| crystal | space group | case | method | result |
|---|---|---|---|---|
| K6ZnSe4 | P63mc | -1.5% biaxial strain in the (0001) plane | PET-OMat-S (machine-learned potential) | cell volume per atom 33 Å^3/atom |
| PbTlI2Br | P4/mmm | 3 GPa | PBEsol | calculated bandgap energy 0.6 eV |